[DFT-r2SCAN] Ba3O(TeO3)2 (space group P2/c): density = 5.25 g cm⁻³, formation energy with respect to competing phases = 81 meV per atom, atomization energy per atom = 4.73 eV/atom
[DFT-r2SCAN] Nd2Ir2O7 (space group R-3): rigidity modulus = 53 GPa, tensile modulus = 143 GPa
[r2SCAN+rVV10] YSc3C3 (space group P2_13): atomic volume = 14.4 Å³/atom
[r2SCAN+U] Mn2FeSbO6 (space group P21/c): rigidity modulus = 86 GPa, tensile modulus = 223 GPa
[r2SCAN+rVV10] NaHf4AlSb2N2 (space group P63/mmc): atomic volume = 17.8 Å³/atom
[DFT-r2SCAN] NaTl2Sr(BO3)3 (space group R3): net magnetization = 0.00 μB per atom
[DFT-r2SCAN] In2Hf3S6 (space group P-31m): rigidity modulus = 18 GPa, tensile modulus = 47 GPa
[DFT-r2SCAN] Ca14PbGe17O48 (space group P1): density = 4.70 g cm⁻³, atomization energy per atom = 5.33 eV/atom